NaRu5Zn2Al2As (space group P4/nmm, no. 129); r2SCAN; mean atomic volume 15.0 Å³/atom
Ag4Ru4O13 (space group P2/c, no. 13); r2SCAN; mean atomic volume 12.3 Å³/atom